Relaxed structures from a DFT study of a Si vacancy near the interface of SiO2 on Si(111)

They can include metastable forms and reference structures, such as a clean host or a free molecule. Learned potentials proposed many of the starting structures, and made any amorphous part.

A periodic cell (H6O85Si181, charge -2), relaxed in HSE06:
272
Lattice="11.5491 0 0 0 13.3358 0 -0.2515 0.7446 30.4363" pbc="T T T"
Si 9.714 3.308 0.519
Si 7.646 0.183 0.7
Si 5.614 10.286 0.716
Si 9.636 10.451 0.72
Si 3.812 0.388 0.828
Si 1.842 3.218 0.757
Si 0.029 6.883 0.759
Si 3.67 6.907 0.765
Si 1.77 10.52 0.789
Si 11.528 1.557 0.922
Si 5.686 3.628 0.868
Si 7.689 6.794 0.875
Si 7.668 9.171 1.342
Si 7.655 2.453 1.4
Si 9.681 5.614 1.447
Si 9.738 12.759 1.443
Si 1.839 5.58 1.491
Si 3.66 9.203 1.487
Si 11.491 9.182 1.483
Si 5.696 12.488 1.499
Si 1.713 12.86 1.479
Si 5.659 5.861 1.588
Si 3.836 2.507 1.773
Si 11.503 2.347 3.572
Si 7.639 9.138 3.741
Si 7.681 2.439 3.786
Si 1.852 5.729 3.844
Si 9.626 5.741 3.807
Si 3.771 9.139 3.839
Si 11.487 9.148 3.832
Si 1.876 12.526 3.812
Si 9.548 12.49 3.776
Si 5.693 5.806 3.916
Si 5.71 12.471 3.852
Si 3.794 2.452 4.06
Si 9.613 1.356 4.596
Si 11.498 4.539 4.562
Si 7.659 4.672 4.576
Si 1.849 7.987 4.587
Si 5.719 8.049 4.606
Si 9.559 7.998 4.558
Si 7.651 11.349 4.582
Si 3.766 11.37 4.616
Si 11.483 11.392 4.576
Si 5.763 1.346 4.664
Si 1.801 1.365 4.682
Si 3.78 4.695 4.712
Si -0.054 4.651 6.928
Si 7.652 4.688 6.938
Si 1.859 8.008 6.943
Si 9.558 8.013 6.935
Si 7.642 11.342 6.945
Si 11.48 11.363 6.937
Si 1.845 1.349 7.024
Si 5.742 1.337 7.006
Si 9.565 1.353 6.953
Si 3.787 4.697 7.039
Si 5.718 8.044 6.967
Si 3.781 11.358 6.977
Si 5.735 3.577 7.747
Si 9.564 3.574 7.738
Si -0.065 6.887 7.714
Si 7.633 6.91 7.747
Si 1.841 10.233 7.729
Si 9.566 10.238 7.739
Si 3.789 0.244 7.778
Si 7.659 0.22 7.76
Si 11.463 0.232 7.781
Si 1.853 3.575 7.785
Si 3.789 6.928 7.761
Si 5.713 10.259 7.763
Si 3.788 0.247 10.142
Si 1.858 3.585 10.127
Si 5.74 3.582 10.091
Si 9.56 3.589 10.087
Si -0.054 6.911 10.084
Si 3.789 6.922 10.108
Si 7.633 6.918 10.117
Si 1.837 10.229 10.085
Si 9.564 10.247 10.109
Si 5.713 10.256 10.12
Si 7.641 13.561 10.11
Si 11.458 13.566 10.135
Si -0.084 2.47 10.879
Si 3.807 2.5 10.878
Si 7.654 2.45 10.874
Si 1.869 5.807 10.906
Si 5.7 5.794 10.899
Si 9.572 5.814 10.876
Si -0.081 9.119 10.922
Si 3.772 9.146 10.871
Si 7.641 9.148 10.905
Si 1.844 12.444 10.874
Si 5.716 12.47 10.931
Si 9.534 12.458 10.95
Si -0.079 2.478 13.22
Si 3.82 2.533 13.225
Si 7.665 2.453 13.222
Si 9.589 5.824 13.226
Si 3.765 9.147 13.211
Si 1.833 12.433 13.218
Si 1.881 5.811 13.268
Si 5.692 5.787 13.26
Si -0.095 9.119 13.304
Si 7.644 9.156 13.267
Si 5.71 12.477 13.295
Si 9.506 12.474 13.323
Si 1.888 1.361 13.834
Si 7.667 4.687 13.929
Si 5.697 8.035 13.944
Si 5.718 1.397 14.017
Si -0.049 4.693 14.025
Si 3.767 11.351 14.023
Si 9.574 1.378 14.104
Si 1.869 8.03 14.052
Si 9.515 8.006 14.129
Si 11.431 11.358 14.056
Si 3.771 4.719 14.178
Si 7.592 11.343 14.179
Si 1.926 1.342 16.118
Si 7.692 4.661 16.244
Si 5.689 8.04 16.262
Si 5.713 1.416 16.36
Si -0.015 4.707 16.377
Si 1.878 8.043 16.407
Si 3.731 11.346 16.369
Si 11.367 11.36 16.414
Si 9.601 1.41 16.495
Si 9.476 7.949 16.527
Si 3.77 4.734 16.627
Si 7.544 11.327 16.597
Si 3.795 13.588 17.03
Si 1.756 10.282 17.104
Si 0.061 13.621 17.055
Si 1.819 3.439 17.162
Si 5.8 3.647 17.161
Si 9.612 3.682 17.235
Si 7.447 6.792 17.158
Si -0.04 6.927 17.172
Si 7.606 13.64 17.156
Si 3.847 7.056 17.31
Si 5.548 10.158 17.268
Si 9.485 10.169 17.316
H 3.736 13.633 18.51
O 0.524 13.784 18.64
O 1.551 2.962 18.741
O 6.915 6.469 18.712
O 1.624 10.335 18.738
O 7.423 0.523 18.78
O 6.135 3.885 18.771
O 9.722 3.92 18.875
O 4.126 7.46 18.914
O 5.23 9.864 18.883
O 9.545 9.98 18.969
Si 0.159 6.841 19.501
Si 1.177 1.611 19.557
Si 6.559 5.181 19.657
H 1.2 5.866 19.898
Si 4.523 8.749 19.852
O 10.246 6.288 20.034
O 0.586 8.308 20.107
O 7.958 11.684 20.106
Si 9.522 4.834 20.209
Si 1.593 9.587 20.159
Si 7.998 13.29 20.158
O 2.477 1.036 20.323
Si 8.896 10.402 20.387
O 9.506 13.797 20.367
O 7.929 4.914 20.47
O 3.124 9.217 20.517
O 0.086 1.916 20.702
O 5.309 5.391 20.677
O 5.518 8.525 21.133
O 7.977 9.259 21.054
O 1.089 10.659 21.249
Si 10.607 0.914 21.445
O 7.137 13.822 21.374
O 10.157 4.18 21.521
O 10.037 10.746 21.457
O 4.692 1.329 21.587
Si 3.1 1.428 21.754
Si 6.7 9.185 22.05
O -0.175 12.93 21.961
O 2.692 2.95 22.137
Si -0.136 11.319 22.055
Si 5.17 5.544 22.285
Si 5.999 0.883 22.405
O 9.977 1.809 22.644
O 1.372 6.907 22.585
O 6.293 10.648 22.608
O 6.614 6.132 22.679
O 3.92 6.481 22.749
Si 10.426 3.363 22.876
O 2.553 13.792 22.936
H 0.618 7.348 22.976
O 5.08 4.142 23.08
O 6.57 2.052 23.335
O 0.416 3.38 23.262
O 5.616 12.997 23.349
O 7.101 8.432 23.441
Si 1.982 3.403 23.528
Si 2.528 6.392 23.6
O -0.006 10.9 23.592
Si 6.048 11.567 23.915
O 2.398 4.853 24.019
Si 7.019 6.922 24.015
Si 5.983 3.31 24.131
O 9.707 4.069 24.114
Si 2.269 0.762 24.52
O 8.425 6.367 24.616
O 2.399 2.359 24.684
O 7.231 4.109 24.718
O 4.802 11.066 24.801
O 7.347 11.712 24.875
O 0.766 13.71 24.922
O 2.346 7.176 25.009
Si 0.707 10.644 25.011
O 2.281 10.969 24.972
Si 8.639 4.799 25.05
O 5.802 6.667 25.064
H 9.888 13.302 25.215
O 0.597 9.073 25.309
O 5.075 2.885 25.386
O 3.356 13.292 25.4
Si 3.557 11.698 25.618
Si 11.16 13.141 25.921
Si 1.455 7.963 26.109
O 0.004 11.572 26.122
Si 7.534 11.926 26.481
O 9.035 4.665 26.599
Si 5.754 6.324 26.658
O 8.936 11.264 26.932
O 7.468 13.482 26.877
Si 5.183 3.296 26.952
O 5.882 4.76 27.014
O 0.32 7.161 26.954
O 7.029 7.142 27.167
O 2.467 8.585 27.202
O 6.354 11.156 27.23
O 3.777 11.444 27.197
O 4.361 6.801 27.28
O 11.1 13.875 27.348
O 10.993 3.203 27.545
O 3.746 3.357 27.633
O 6.033 2.185 27.726
O 8.602 2.317 27.678
Si 9.468 3.667 27.815
O 10.639 9.386 27.849
O 1.667 1.864 27.912
Si 7.375 1.336 27.974
Si 5.021 10.809 28.034
O 9.464 7.064 28.085
Si 10.904 7.794 28.107
Si 3.735 8.059 28.063
O 4.852 9.211 28.084
Si 0.079 1.838 28.174
Si 9.331 10.297 28.171
Si 7.98 7.651 28.34
O 8.1 9.259 28.378
Si 2.8 2.665 28.738
O 9.272 4.293 29.289
O 7.387 0.77 29.471
O 3.336 7.637 29.547
O 9.507 11.184 29.492
O 5.126 11.345 29.532
O 3.586 1.575 29.648
O 2.113 3.853 29.598
O 0.014 7.593 29.551
O 11.247 1.757 29.726
O 7.292 7.183 29.699
H 1.541 11.176 29.732
H 5.272 4.383 29.823

A periodic cell (H6O85Si181, charge -1, net moment 1 μB), relaxed in HSE06:
272
Lattice="11.5491 0 0 0 13.3358 0 -0.2515 0.7446 30.4363" pbc="T T T"
Si 9.538 3.551 0.466
Si 7.755 0.151 0.671
Si 2.027 3.447 0.719
Si 0.046 6.865 0.719
Si 3.771 6.906 0.744
Si 5.637 10.301 0.713
Si 9.631 10.314 0.717
Si 3.773 0.338 0.808
Si 5.697 3.542 0.845
Si 7.648 6.809 0.847
Si 1.852 10.306 0.751
Si 11.51 2.295 0.9
Si 7.642 9.139 1.35
Si 7.678 2.409 1.399
Si 9.645 5.726 1.45
Si 1.754 12.552 1.448
Si 1.909 5.694 1.502
Si 3.756 9.139 1.516
Si 11.512 9.105 1.477
Si 5.739 12.503 1.481
Si 9.801 12.542 1.455
Si 5.684 5.772 1.575
Si 3.843 2.446 1.78
Si 11.499 2.296 3.507
Si 7.643 9.09 3.746
Si 7.684 2.404 3.779
Si 9.619 5.716 3.804
Si 11.5 9.086 3.828
Si 1.895 12.415 3.785
Si 5.726 12.431 3.838
Si 9.569 12.398 3.777
Si 1.88 5.709 3.85
Si 5.706 5.758 3.905
Si 3.796 9.086 3.859
Si 3.807 2.417 4.058
Si 9.61 1.285 4.542
Si 11.508 4.512 4.507
Si 1.819 1.284 4.598
Si 7.666 4.63 4.578
Si 1.864 7.952 4.606
Si 5.735 7.993 4.62
Si 9.565 7.962 4.57
Si 3.796 11.316 4.626
Si 7.654 11.297 4.588
Si 11.502 11.321 4.592
Si 5.772 1.3 4.658
Si 3.795 4.656 4.714
Si 9.588 1.313 6.916
Si -0.047 4.6 6.893
Si 7.661 4.648 6.939
Si 9.565 7.973 6.942
Si -0.056 11.311 6.947
Si 7.649 11.299 6.949
Si 1.836 1.304 6.965
Si 5.75 1.302 6.999
Si 3.795 4.658 7.039
Si 1.869 7.969 6.955
Si 5.731 7.996 6.978
Si 3.796 11.314 6.983
Si 5.743 3.538 7.746
Si 9.575 3.529 7.72
Si -0.057 6.838 7.702
Si 1.856 10.193 7.739
Si 9.574 10.196 7.747
Si 7.674 13.521 7.739
Si 3.787 0.21 7.751
Si 1.857 3.525 7.757
Si 3.797 6.888 7.769
Si 7.644 6.867 7.756
Si 5.724 10.214 7.771
Si 11.472 13.523 7.765
Si 1.858 3.547 10.108
Si 5.744 3.548 10.091
Si 9.568 3.552 10.074
Si -0.05 6.867 10.076
Si 3.793 6.886 10.115
Si 7.639 6.881 10.124
Si 1.843 10.193 10.092
Si 5.719 10.219 10.125
Si 9.569 10.211 10.114
Si 7.65 13.53 10.094
Si 11.463 13.534 10.124
Si 3.785 13.554 10.122
Si -0.079 2.436 10.872
Si 7.66 2.417 10.866
Si 3.806 2.468 10.868
Si 1.872 5.768 10.902
Si 5.704 5.759 10.903
Si 9.578 5.775 10.875
Si -0.076 9.079 10.919
Si 3.777 9.111 10.878
Si 7.646 9.111 10.91
Si 1.847 12.412 10.868
Si 5.718 12.441 10.912
Si 9.539 12.426 10.943
Si 7.667 2.425 13.216
Si -0.078 2.451 13.215
Si 3.815 2.507 13.216
Si 9.591 5.793 13.228
Si 3.766 9.12 13.218
Si 1.83 12.406 13.214
Si 1.881 5.783 13.27
Si 5.692 5.758 13.264
Si -0.096 9.086 13.303
Si 7.644 9.125 13.27
Si 9.506 12.448 13.317
Si 5.708 12.452 13.283
Si 1.886 1.334 13.832
Si 7.667 4.657 13.926
Si 5.697 8.007 13.95
Si 5.713 1.371 14.003
Si -0.046 4.664 14.028
Si 3.764 11.329 14.02
Si 9.575 1.351 14.1
Si 1.869 8.005 14.059
Si 9.514 7.977 14.132
Si 11.428 11.329 14.051
Si 3.77 4.691 14.18
Si 7.591 11.316 14.172
Si 1.92 1.321 16.116
Si 7.688 4.639 16.241
Si 5.704 1.398 16.346
Si 5.684 8.02 16.269
Si -0.013 4.683 16.381
Si 1.873 8.032 16.419
Si 3.72 11.332 16.37
Si 11.356 11.34 16.411
Si 9.598 1.391 16.492
Si 9.472 7.925 16.533
Si 3.768 4.714 16.633
Si 7.54 11.304 16.593
Si 3.788 13.573 17.032
Si 1.743 10.276 17.12
Si 0.055 13.6 17.054
Si 7.598 13.62 17.133
Si 1.821 3.413 17.167
Si 5.798 3.625 17.162
Si 9.608 3.665 17.233
Si 7.442 6.768 17.159
Si -0.041 6.905 17.169
Si 3.84 7.041 17.319
Si 5.538 10.144 17.262
Si 9.48 10.146 17.327
H 3.725 13.63 18.513
O 0.516 13.76 18.639
O 1.568 2.927 18.743
O 6.917 6.439 18.713
O 7.395 0.507 18.752
O 6.136 3.857 18.772
O 1.59 10.364 18.753
O 9.715 3.915 18.87
O 4.115 7.455 18.921
O 5.208 9.862 18.875
O 9.543 9.959 18.981
Si 0.137 6.847 19.5
Si 1.153 1.59 19.565
Si 6.557 5.153 19.66
H 1.173 5.878 19.923
Si 4.496 8.756 19.851
O 10.215 6.298 20.015
O 0.55 8.324 20.087
O 7.947 11.668 20.076
Si 7.96 13.273 20.132
Si 9.517 4.833 20.203
Si 1.558 9.601 20.169
O 2.413 1.002 20.386
Si 8.886 10.397 20.394
O 9.457 13.798 20.36
O 7.925 4.886 20.481
O 3.093 9.223 20.507
O 0.03 1.927 20.67
O 5.3 5.366 20.672
O 5.488 8.549 21.135
O 7.953 9.271 21.071
O 1.055 10.645 21.292
O 7.06 13.778 21.329
Si 10.562 0.926 21.427
O 10.193 4.202 21.509
O 10.012 10.754 21.481
O 4.624 1.293 21.632
Si 3.038 1.429 21.807
O 11.345 12.952 21.945
O 2.675 2.975 22.142
Si 6.665 9.215 22.052
Si -0.165 11.342 22.081
Si 5.146 5.562 22.275
Si 5.976 0.894 22.391
O 1.367 7.029 22.533
O 9.925 1.826 22.619
O 6.253 10.681 22.607
O 6.591 6.159 22.656
O 3.897 6.511 22.716
Si 10.42 3.364 22.858
H 0.605 7.461 22.918
O 2.466 13.853 23.033
O 5.04 4.186 23.117
O 6.589 2.117 23.223
O 0.399 3.3 23.284
O 7.051 8.463 23.449
O 5.656 13.055 23.416
Si 1.963 3.446 23.526
Si 2.495 6.468 23.551
O -0.045 10.999 23.644
Si 6.04 11.592 23.925
O 2.291 4.935 23.96
Si 6.993 6.945 23.994
Si 5.996 3.323 24.091
O 9.716 4.111 24.082
Si 2.272 0.869 24.625
O 8.409 6.401 24.586
O 2.445 2.47 24.719
O 7.235 4.13 24.685
O 4.785 11.121 24.818
O 7.352 11.684 24.878
Si 8.637 4.834 25.005
O 5.784 6.66 25.047
O 2.331 7.259 24.962
O 2.252 11.108 24.988
Si 0.685 10.759 25.059
O 0.795 13.881 25.168
O 5.146 2.81 25.356
O 0.605 9.184 25.358
H 9.913 13.485 25.431
O 3.39 13.386 25.46
Si 3.556 11.781 25.637
Si 1.454 8.023 26.087
Si 11.181 13.264 26.124
O 0.005 11.676 26.203
Si 7.545 11.931 26.472
O 9.041 4.695 26.555
Si 5.742 6.293 26.631
O 7.504 13.496 26.848
Si 5.199 3.248 26.913
O 0.318 7.185 26.904
O 8.943 11.267 26.932
O 5.863 4.726 26.981
O 7.031 7.083 27.15
O 2.47 8.587 27.208
O 3.774 11.478 27.212
O 4.36 6.785 27.267
O 6.361 11.204 27.256
O 3.743 3.293 27.56
O 11.082 13.929 27.609
O 6.027 2.158 27.747
O 8.583 2.36 27.653
O 10.947 3.282 27.723
Si 9.398 3.735 27.809
O 10.638 9.377 27.848
Si 7.391 1.335 27.952
Si 3.756 8.061 28.035
O 4.871 9.216 28.027
Si 5.019 10.818 28.022
O 1.608 1.95 28.056
O 9.469 7.052 28.068
Si 10.908 7.784 28.074
Si 9.318 10.272 28.149
Si 7.976 7.626 28.307
O 8.083 9.234 28.316
Si 0.039 1.939 28.382
Si 2.839 2.713 28.749
O 9.079 4.408 29.247
O 7.462 0.761 29.449
O 0.025 7.55 29.516
O 3.391 7.651 29.536
O 9.48 11.122 29.496
O 5.109 11.318 29.537
O 2.272 3.991 29.581
O 3.595 1.602 29.659
O 7.29 7.18 29.677
H 1.626 10.972 29.696
H 5.288 4.301 29.801
O 11.287 1.998 29.987

A periodic cell (H6O85Si181, charge +2), relaxed in HSE06:
272
Lattice="11.5491 0 0 0 13.3358 0 -0.2515 0.7446 30.4363" pbc="T T T"
Si 9.526 3.602 0.436
Si 7.614 0.254 0.59
Si 9.625 10.185 0.64
Si 2.048 3.49 0.666
Si 0.053 6.847 0.668
Si 3.769 6.901 0.699
Si 1.87 10.204 0.651
Si 5.64 10.302 0.673
Si 3.893 0.443 0.768
Si 5.7 3.593 0.799
Si 7.66 6.802 0.822
Si 11.514 2.379 0.893
Si 7.675 2.477 1.402
Si 7.608 9.124 1.369
Si 1.917 5.713 1.493
Si 9.652 5.752 1.45
Si 3.797 9.122 1.523
Si 11.527 9.077 1.466
Si 2.235 12.312 1.533
Si 5.687 5.81 1.57
Si 9.259 12.276 1.589
Si 5.729 12.46 1.551
Si 3.853 2.522 1.777
Si 11.507 2.319 3.501
Si 7.671 2.416 3.776
Si 1.888 5.708 3.838
Si 9.624 5.72 3.798
Si 7.646 9.082 3.758
Si 11.505 9.065 3.818
Si 1.913 12.421 3.838
Si 5.708 5.764 3.896
Si 3.796 9.078 3.861
Si 5.734 12.443 3.891
Si 9.569 12.417 3.877
Si 3.822 2.431 4.052
Si 9.61 1.334 4.548
Si -0.033 4.529 4.511
Si 1.831 1.315 4.593
Si 7.67 4.646 4.58
Si 1.869 7.944 4.611
Si 5.737 7.993 4.637
Si 9.568 7.958 4.578
Si -0.032 11.288 4.586
Si 7.635 11.272 4.636
Si 5.776 1.319 4.682
Si 3.801 4.67 4.72
Si 3.827 11.292 4.665
Si 9.594 1.326 6.926
Si -0.041 4.603 6.897
Si 7.665 4.655 6.941
Si 9.574 7.977 6.949
Si 1.843 1.31 6.966
Si 5.755 1.313 7.018
Si 3.801 4.664 7.043
Si 1.873 7.972 6.96
Si 5.734 7.999 6.99
Si -0.048 11.321 6.952
Si 3.797 11.322 7.016
Si 7.659 11.305 6.991
Si 9.58 3.542 7.726
Si -0.05 6.84 7.707
Si 1.857 10.193 7.749
Si 3.793 0.222 7.766
Si 7.681 0.199 7.753
Si 11.48 0.198 7.766
Si 1.865 3.533 7.759
Si 5.749 3.552 7.756
Si 3.8 6.894 7.776
Si 7.652 6.874 7.762
Si 5.73 10.213 7.785
Si 9.59 10.197 7.757
Si 1.864 3.551 10.11
Si 5.751 3.557 10.099
Si 9.574 3.558 10.08
Si -0.043 6.873 10.082
Si 3.797 6.892 10.12
Si 7.646 6.887 10.129
Si 1.847 10.201 10.101
Si 5.724 10.228 10.139
Si 9.581 10.22 10.123
Si -0.079 13.541 10.127
Si 7.659 13.54 10.107
Si 3.789 13.564 10.136
Si -0.071 2.442 10.874
Si 7.668 2.428 10.873
Si 3.814 2.479 10.874
Si 1.879 5.773 10.905
Si 5.71 5.769 10.908
Si 9.586 5.782 10.878
Si -0.066 9.083 10.928
Si 3.781 9.118 10.881
Si 7.658 9.119 10.912
Si 1.853 12.421 10.875
Si 5.726 12.452 10.92
Si 9.55 12.435 10.951
Si 7.674 2.431 13.22
Si -0.07 2.457 13.217
Si 3.821 2.516 13.221
Si 9.601 5.799 13.229
Si 3.772 9.128 13.221
Si 1.837 12.414 13.22
Si 1.887 5.789 13.272
Si 5.697 5.766 13.267
Si -0.088 9.094 13.31
Si 7.653 9.133 13.273
Si 5.715 12.459 13.29
Si 9.514 12.455 13.324
Si 1.895 1.342 13.835
Si 7.678 4.666 13.923
Si 5.707 8.017 13.95
Si 5.722 1.381 14.007
Si -0.036 4.67 14.03
Si 3.773 11.338 14.026
Si 9.586 1.359 14.104
Si 1.879 8.013 14.063
Si 9.526 7.983 14.132
Si -0.11 11.337 14.059
Si 3.78 4.7 14.186
Si 7.602 11.324 14.18
Si 1.928 1.325 16.119
Si 7.697 4.644 16.233
Si 5.708 1.404 16.346
Si 5.692 8.028 16.266
Si -0.001 4.691 16.381
Si 1.879 8.04 16.42
Si 3.727 11.34 16.376
Si 11.362 11.346 16.417
Si 9.606 1.399 16.491
Si 9.485 7.928 16.527
Si 3.773 4.721 16.634
Si 7.55 11.31 16.599
Si 3.797 13.582 17.04
Si 1.754 10.286 17.131
Si 0.067 13.607 17.061
Si 7.608 13.632 17.133
Si 1.832 3.419 17.173
Si 5.811 3.635 17.158
Si 9.622 3.676 17.231
Si 7.457 6.777 17.15
Si -0.029 6.912 17.172
Si 3.851 7.051 17.32
Si 9.492 10.146 17.33
Si 5.55 10.152 17.268
H 3.732 13.641 18.521
O 0.526 13.77 18.64
O 7.401 0.527 18.744
O 1.582 2.931 18.742
O 6.934 6.45 18.697
O 6.152 3.87 18.761
O 1.597 10.373 18.758
O 9.726 3.93 18.86
O 4.123 7.463 18.915
O 5.218 9.865 18.873
O 9.56 9.94 18.975
Si 0.152 6.855 19.507
Si 1.156 1.602 19.575
Si 6.575 5.166 19.65
H 1.191 5.883 19.913
Si 4.504 8.76 19.852
O 10.228 6.309 20.009
O 7.976 11.672 20.023
O 0.562 8.332 20.087
Si 7.956 13.274 20.123
Si 9.53 4.845 20.197
Si 1.569 9.609 20.179
O 2.404 1.014 20.41
Si 8.9 10.401 20.383
O 9.435 13.83 20.379
O 7.938 4.898 20.472
O 3.104 9.231 20.507
O 0.02 1.949 20.66
O 5.317 5.391 20.653
O 5.5 8.542 21.129
O 7.956 9.291 21.069
O 1.065 10.649 21.305
O 7.015 13.72 21.311
Si 10.562 0.943 21.427
O 10.205 4.209 21.498
O 10.02 10.767 21.47
O 4.603 1.287 21.673
Si 3.018 1.437 21.837
O 11.355 12.967 21.922
Si 6.668 9.223 22.044
Si -0.161 11.36 22.072
O 2.676 2.987 22.17
Si 5.168 5.578 22.254
Si 5.975 0.888 22.388
O 1.383 7 22.503
O 9.955 1.838 22.637
O 6.225 10.684 22.596
O 6.616 6.161 22.653
O 3.921 6.525 22.7
Si 10.433 3.383 22.851
H 0.594 7.398 22.869
O 5.067 4.195 23.086
O 2.42 13.875 23.068
O 6.63 2.125 23.175
O 0.405 3.366 23.304
O 7.062 8.476 23.447
Si 1.97 3.478 23.547
Si 2.519 6.479 23.53
O 5.669 13.076 23.452
O -0.059 11.045 23.647
Si 6.024 11.593 23.912
Si 6.018 3.318 24.044
O 2.34 4.956 23.992
Si 7 6.958 23.987
O 9.699 4.125 24.063
O 8.394 6.4 24.624
Si 2.251 0.899 24.658
O 7.228 4.114 24.725
O 2.42 2.498 24.754
O 4.776 11.136 24.828
O 2.353 7.306 24.927
O 7.344 11.652 24.864
Si 8.635 4.827 25.004
O 5.773 6.686 25.032
O 2.236 11.134 24.999
Si 0.669 10.783 25.052
O 5.132 2.774 25.281
O 0.587 9.206 25.35
O 0.794 13.921 25.274
O 3.382 13.412 25.48
H 9.904 13.532 25.516
Si 3.545 11.807 25.629
Si 1.461 8.047 26.044
O -0.01 11.678 26.224
Si 11.174 13.267 26.186
Si 7.536 11.924 26.44
O 9.091 4.649 26.551
Si 5.709 6.281 26.595
Si 5.141 3.224 26.822
O 7.492 13.492 26.818
O 5.765 4.711 26.942
O 0.341 7.181 26.869
O 8.941 11.273 26.907
O 7.022 7.002 27.161
O 2.459 8.62 27.188
O 3.768 11.499 27.213
O 4.349 6.808 27.256
O 6.374 11.211 27.275
O 3.671 3.219 27.463
O 5.986 2.165 27.692
O 8.564 2.345 27.692
O 11.054 13.869 27.719
Si 9.386 3.716 27.826
O 10.643 9.363 27.828
Si 7.341 1.34 27.891
O 10.929 3.229 27.921
O 9.482 7.031 28.042
Si 10.919 7.767 28.023
Si 3.742 8.085 28.002
Si 5.012 10.836 28.001
O 4.861 9.236 28.056
Si 9.31 10.243 28.081
O 1.575 1.866 28.24
Si 7.984 7.594 28.265
O 8.08 9.205 28.256
Si 0 1.853 28.523
Si 2.846 2.706 28.721
O 9.015 4.435 29.242
O 7.356 0.766 29.414
O 0.032 7.539 29.481
O 3.363 7.668 29.512
O 9.464 11.085 29.456
O 5.097 11.354 29.528
O 3.7 1.642 29.632
O 2.33 4.008 29.554
H 1.683 10.966 29.602
O 7.319 7.189 29.667
H 5.3 4.338 29.757
O 11.266 1.87 30.172
